Simulation summary

PBEsol ΔSCF on r2SCAN+rVV10 geometries gives a Cl atom (bonded to B; accepting an H bond from O; one of 3 alike) of intact adsorbed BCl3 on amorphous SiO$_{2}$ with 4.1 OH groups/nm² (coverage = 0.69/nm2) (remark: not checked against measurements; one small patch, and a learned potential made the glass; the surface is metastable, as it has a lower form) a chemical shift ΔE$_{b}$ of the chlorine 2p3/2 binding energy relative to chlorine bonded to boron in BCl$_{3}$ vapour of -1.71 eV.